We ran DFT (PBEsol) on MnFePtNi₅ [Immm] and found that its lattice parameter a is 7.115 Å, its b-axis length is 7.162 Å, its c is 7.164 Å, its ρ is 10.90 g/cm^3 and its mean nearest-neighbour (NN) spacing is 2.478 Å.
When HfSnGe₄Si₂O₁₆ [Cm] (biaxially strained by -3% in the (100) plane) is calculated with r2SCAN meta-GGA, the lattice parameter a is 9.158 Å, the b-axis length is 5.644 Å, the c is 9.665 Å, the ρ is 6.703 g/cm^3, the mean nearest-neighbour (NN) spacing is 1.833 Å and the minimum first-shell distance around Ge is 1.847 Å.